Calculated properties

[r2SCAN+rVV10] Ba6Bi3O2 (space group I4/mmm, tetragonal): E_form = -1.8 eV/atom